Calculated properties

formula  system  theory  remark  out-of-plane displacement of the mobile cation from the layer midplane, positive upward [Å]
a CuInP2S6-type monolayer of AgGaP2Se6  relaxed from a polar start  PBEsol  the same calculation in r2SCAN+rVV10 missed its lab check; it has no polar well  0.000
CuInP₂S₆-type monolayer of CuLaP₂S₆  polar-start relaxation, P pointing down  r²SCAN+rVV10  this method missed its lab check; another form is lower than the polar one  1.309